## amorphous Si<sub>2</sub>N<sub>2</sub>O substrate exposing 1.7 NH<sub>2</sub>, 3.4 OH and 3.4 NH sites per square nanometer, tricarbonyl(trimethylenemethane)ruthenium adsorbed, 1.18 nm² supercell
transition-state theory on HSE06-D3(BJ)//r2SCAN+rVV10 results
remark: not checked against measurements; one patch of a glass that a learned potential made; the slab has a lower form
Arrhenius activation energy for molecular desorption (250 °C): 0.68 eV
log10 of the rate coefficient for molecular desorption in s⁻¹ at 150 °C: 9.1
log10 of the rate coefficient for molecular desorption in s⁻¹ at 250 °C: 10.7
log10 of the rate coefficient for molecular desorption in s⁻¹ at 350 °C: 11.7
log10 of the rate coefficient for molecular desorption in s⁻¹ at 450 °C: 12.4

## amorphous Si<sub>3</sub>N<sub>4</sub> film surface with NH<sub>2</sub> and NH site densities of 4.3 and 4.3 nm⁻², respectively, MoCl5 adsorbed on a full inhibitor layer of CF3C2H4SH (bound by CF3C2H4SH + NH2* → C3H4SF3* + NH3; 3.4 per nm²), less one molecule per cell,, 1.16 nm² supercell
transition-state theory on HSE06-D3(BJ)//r2SCAN+rVV10 results
remark: not checked against measurements; one patch of a glass that a learned potential made; the reference layer relaxed to a lower form; the slab has a lower form; with estimated vibrations
Arrhenius activation energy for molecular desorption (400 °C): 1.08 eV
log10 of the rate coefficient for molecular desorption in s⁻¹ at 250 °C: 7.9
log10 of the rate coefficient for molecular desorption in s⁻¹ at 400 °C: 10.2
log10 of the rate coefficient for molecular desorption in s⁻¹ at 550 °C: 11.7

## clean Mo(110), bis(ethylbenzene)molybdenum adsorbed on a full inhibitor layer of acetylacetone (enol) (bound by Hacac → C5H7O2* + ½ H2; 3.3 per nm²), less one molecule per cell,, 1.54 nm² supercell
transition-state theory on r2SCAN+rVV10 results
remark: not checked against measurements; with estimated vibrations
Arrhenius activation energy for molecular desorption (250 °C): 0.82 eV
log10 A (s⁻¹), molecular desorption, 250 °C: 18.4
log10 of the rate coefficient for molecular desorption in s⁻¹ at 150 °C: 8.6
log10 of the rate coefficient for molecular desorption in s⁻¹ at 250 °C: 10.5
log10 of the rate coefficient for molecular desorption in s⁻¹ at 350 °C: 11.8

## a-Al<sub>2</sub>O<sub>3</sub> (7.2 OH/nm²), MoO2Cl2 adsorbed on a full inhibitor layer of (dimethylamino)trimethylsilane (bound by SiMe3(NMe2) + H* → SiC3H9* + C2H7N; 2.7 per nm²), less one molecule per cell,, 1.11 nm² supercell
transition-state theory on rev-vdW-DF2//r2SCAN+rVV10 results
remark: not checked against measurements; one patch of a glass that a learned potential made; the slab has a lower form; with estimated vibrations
Arrhenius activation energy for molecular desorption (400 °C): 1.25 eV
log10 of the rate coefficient for molecular desorption in s⁻¹ at 250 °C: 5.3
log10 of the rate coefficient for molecular desorption in s⁻¹ at 400 °C: 8.0
log10 of the rate coefficient for molecular desorption in s⁻¹ at 550 °C: 9.7

## bare amorphous HfO2, tetrakis(ethylmethylamido)hafnium adsorbed, 1.19 nm² cell
transition-state theory on rev-vdW-DF2//r2SCAN+rVV10 results
remark: this method missed its lab check on desorption; crowded by its periodic images; one patch of a glass that a learned potential made; the adsorbed molecule has a nearly broken bond
Arrhenius activation energy for molecular desorption (250 °C): 2.95 eV
log10 of the rate coefficient for molecular desorption in s⁻¹ at 150 °C: -12.9
log10 of the rate coefficient for molecular desorption in s⁻¹ at 250 °C: -6.1
log10 of the rate coefficient for molecular desorption in s⁻¹ at 350 °C: -1.6
log10 of the rate coefficient for molecular desorption in s⁻¹ at 450 °C: 1.7

## amorphous SiO2 with 4.1 OH per nm², MoCl5 adsorbed on a full inhibitor layer of bis(dimethylamino)dimethylsilane (bound by SiMe2(NMe2)2 + H* → SiC4H12N* + C2H7N; 2.1 per nm²), 1.45 nm² cell
transition-state theory on HSE06-D3(BJ)//r2SCAN+rVV10 results
remark: not checked against measurements; one patch of a glass that a learned potential made; the slab has a lower form; with estimated vibrations
Arrhenius activation energy for molecular desorption (400 °C): 0.91 eV
log10 of the rate coefficient for molecular desorption in s⁻¹ at 250 °C: 9.5
log10 of the rate coefficient for molecular desorption in s⁻¹ at 400 °C: 11.5
log10 of the rate coefficient for molecular desorption in s⁻¹ at 550 °C: 12.7

## clean W(110), bis(ethylcyclopentadienyl)ruthenium adsorbed on a full inhibitor layer of butanal (bound by butanal → C4H7O* + ½ H2; 4.0 per nm²), 1.48 nm² supercell
transition-state theory on r2SCAN+rVV10 results
remark: not checked against measurements; with estimated vibrations
Arrhenius activation energy for molecular desorption (250 °C): 0.56 eV
log10 A (s⁻¹), molecular desorption, 250 °C: 18.2
log10 of the rate coefficient for molecular desorption in s⁻¹ at 150 °C: 11.5
log10 of the rate coefficient for molecular desorption in s⁻¹ at 250 °C: 12.8

## clean Co(0001), bis(ethylcyclopentadienyl)ruthenium adsorbed on a full inhibitor layer of acetylacetone (enol) (bound by Hacac → C5H7O2* + ½ H2; 2.7 per nm²), less one molecule per cell,, 1.47 nm² supercell
transition-state theory on rev-vdW-DF2//r2SCAN+rVV10 results
remark: not checked against measurements; with estimated vibrations
Arrhenius activation energy for molecular desorption (250 °C): 0.73 eV
log10 of the rate coefficient for molecular desorption in s⁻¹ at 150 °C: 9.6
log10 of the rate coefficient for molecular desorption in s⁻¹ at 250 °C: 11.2
log10 of the rate coefficient for molecular desorption in s⁻¹ at 350 °C: 12.4

## clean Ru(0001), (1-ethyl-1,4-cyclohexadiene)(ethylbenzene)ruthenium adsorbed on a full inhibitor layer of bis(dimethylamino)dimethylsilane (bound by SiMe2(NMe2)2 → SiC6H17N2* + ½ H2; 1.9 per nm²), less one molecule per cell,, 1.57 nm² supercell
transition-state theory on optB88-vdW//r2SCAN+rVV10 results
remark: not checked against measurements; with estimated vibrations
Arrhenius activation energy for molecular desorption (250 °C): 1.35 eV
log10 of the rate coefficient for molecular desorption in s⁻¹ at 150 °C: 1.0
log10 of the rate coefficient for molecular desorption in s⁻¹ at 250 °C: 4.1
log10 of the rate coefficient for molecular desorption in s⁻¹ at 350 °C: 6.2

## clean (100)-oriented TiN surface, MoF6 adsorbed, 1.16 nm² supercell
transition-state theory on r2SCAN+rVV10 results
remark: not checked against measurements; a structure isn't fully relaxed
Arrhenius activation energy for molecular desorption (250 °C): 4.86 eV
log10 A (s⁻¹), molecular desorption, 250 °C: 18.1
log10 of the rate coefficient for molecular desorption in s⁻¹ at 150 °C: -39.7
log10 of the rate coefficient for molecular desorption in s⁻¹ at 250 °C: -28.6
log10 of the rate coefficient for molecular desorption in s⁻¹ at 350 °C: -21.1
log10 of the rate coefficient for molecular desorption in s⁻¹ at 450 °C: -15.8

## bare NiSi(010) surface, indexed in Pnma with b as the shortest axis, HfCl4 adsorbed, 1.13 nm² supercell
transition-state theory on optB88-vdW//r2SCAN+rVV10 results
remark: not checked against measurements; includes a rearrangement of the surface; the slab has a lower form
Arrhenius activation energy for molecular desorption (250 °C): 1.51 eV
log10 of the rate coefficient for molecular desorption in s⁻¹ at 150 °C: 0.1
log10 of the rate coefficient for molecular desorption in s⁻¹ at 250 °C: 3.5
log10 of the rate coefficient for molecular desorption in s⁻¹ at 350 °C: 5.9
log10 of the rate coefficient for molecular desorption in s⁻¹ at 450 °C: 7.5

## bare Si(100), with buckled dimers (p(2×2)), BCl3 adsorbed, 1.18 nm² cell
transition-state theory on optB88-vdW//r2SCAN+rVV10 results
remark: not checked against measurements
Arrhenius activation energy for molecular desorption (250 °C): 1.01 eV
log10 of the rate coefficient for molecular desorption in s⁻¹ at 150 °C: 4.3
log10 of the rate coefficient for molecular desorption in s⁻¹ at 250 °C: 6.7
log10 of the rate coefficient for molecular desorption in s⁻¹ at 350 °C: 8.2
log10 of the rate coefficient for molecular desorption in s⁻¹ at 450 °C: 9.3

## a-TiO<sub>2</sub> (4.1 OH/nm²), bis(dimethylamino)dimethylsilane adsorbed, 1.46 nm² supercell
transition-state theory on ωB97M-V//r2SCAN+rVV10 results
remark: not checked against measurements; one patch of a glass that a learned potential made
Arrhenius activation energy for molecular desorption (250 °C): 1.22 eV
log10 of the rate coefficient for molecular desorption in s⁻¹ at 150 °C: 6.2
log10 of the rate coefficient for molecular desorption in s⁻¹ at 250 °C: 9.0
log10 of the rate coefficient for molecular desorption in s⁻¹ at 350 °C: 10.8
log10 of the rate coefficient for molecular desorption in s⁻¹ at 450 °C: 12.2

## a-Ta<sub>2</sub>O<sub>5</sub> (4.7 OH/nm²), H2O adsorbed on a full inhibitor layer of aniline (bound by aniline + OH* → C6H6N* + H2O; 3.9 per nm²), 1.27 nm² supercell
transition-state theory on optB88-vdW//r2SCAN+rVV10 results
remark: r2SCAN+rVV10 missed its lab check on layers' densities and losses; one patch of a glass that a learned potential made; the slab has a lower form
Arrhenius activation energy for molecular desorption (250 °C): 0.73 eV
log10 of the rate coefficient for molecular desorption in s⁻¹ at 150 °C: 7.4
log10 of the rate coefficient for molecular desorption in s⁻¹ at 250 °C: 9.1
log10 of the rate coefficient for molecular desorption in s⁻¹ at 350 °C: 10.2
log10 of the rate coefficient for molecular desorption in s⁻¹ at 450 °C: 11.0

## hydroxylated wurtzite ZnO(0001) (5.6 bridging OH/nm²), tetrakis(dimethylamido)hafnium adsorbed, 1.08 nm² supercell
transition-state theory on rev-vdW-DF2//r2SCAN+rVV10 results
remark: not checked against measurements; includes a rearrangement of the surface; the polar slab has an unscreened field
Arrhenius activation energy for molecular desorption (250 °C): 2.73 eV
log10 of the rate coefficient for molecular desorption in s⁻¹ at 150 °C: -8.8
log10 of the rate coefficient for molecular desorption in s⁻¹ at 250 °C: -2.5
log10 of the rate coefficient for molecular desorption in s⁻¹ at 350 °C: 1.7
log10 of the rate coefficient for molecular desorption in s⁻¹ at 450 °C: 4.7

## hydroxylated m-ZrO<sub>2</sub>(-111) slab carrying 4.5 bridging OH per nm², MoO2Cl2 adsorbed on a full inhibitor layer of butylphosphonic acid (bound by BuPO3H2 + OH* → PC4H10O3* + H2O; 4.5 per nm²), less one molecule per cell,, 1.33 nm² supercell
transition-state theory on HSE06-D3(BJ)//r2SCAN+rVV10 results
remark: not checked against measurements; the reference layer relaxed to a lower form; with estimated vibrations
Arrhenius activation energy for molecular desorption (400 °C): 0.95 eV
log10 of the rate coefficient for molecular desorption in s⁻¹ at 250 °C: 9.5
log10 of the rate coefficient for molecular desorption in s⁻¹ at 400 °C: 11.5
log10 of the rate coefficient for molecular desorption in s⁻¹ at 550 °C: 12.8

## Cu2O(100) with 5.6 bridging OH per nm² (a model of copper's native oxide), dichlorobis(cyclopentadienyl)hafnium adsorbed, 1.43 nm² cell
transition-state theory on rev-vdW-DF2//r2SCAN+rVV10 results
remark: not checked against measurements
Arrhenius activation energy for molecular desorption (250 °C): 0.83 eV
log10 of the rate coefficient for molecular desorption in s⁻¹ at 150 °C: 8.6
log10 of the rate coefficient for molecular desorption in s⁻¹ at 250 °C: 10.5
log10 of the rate coefficient for molecular desorption in s⁻¹ at 350 °C: 11.8
log10 of the rate coefficient for molecular desorption in s⁻¹ at 450 °C: 12.7

## amorphous WO<sub>3</sub> with 4.1 OH/nm² (model of the native oxide on W), acetylacetone (enol) adsorbed, 1.46 nm² supercell
transition-state theory on HSE06-D3(BJ)//r2SCAN+rVV10 results
remark: not checked against measurements; one patch of a glass that a learned potential made
Arrhenius activation energy for molecular desorption (250 °C): 0.93 eV
log10 of the rate coefficient for molecular desorption in s⁻¹ at 150 °C: 7.6
log10 of the rate coefficient for molecular desorption in s⁻¹ at 250 °C: 9.8
log10 of the rate coefficient for molecular desorption in s⁻¹ at 350 °C: 11.2
log10 of the rate coefficient for molecular desorption in s⁻¹ at 450 °C: 12.2

## bare Ge(100) in the p(2×2) buckled-dimer reconstruction, SiH4 adsorbed, 1.28 nm² supercell
transition-state theory on r2SCAN+rVV10 results
Arrhenius activation energy for molecular desorption (250 °C): 0.28 eV
log10 A (s⁻¹), molecular desorption, 250 °C: 14.4
log10 of the rate coefficient for molecular desorption in s⁻¹ at 150 °C: 11.0
log10 of the rate coefficient for molecular desorption in s⁻¹ at 250 °C: 11.7
log10 of the rate coefficient for molecular desorption in s⁻¹ at 350 °C: 12.1
log10 of the rate coefficient for molecular desorption in s⁻¹ at 450 °C: 12.4